| formula | symmetry | method | total magnetic moment per atom [μB per atom] |
|---|---|---|---|
| PuZn2 | Fd-3m | DFT (PBEsol) | 1.79 |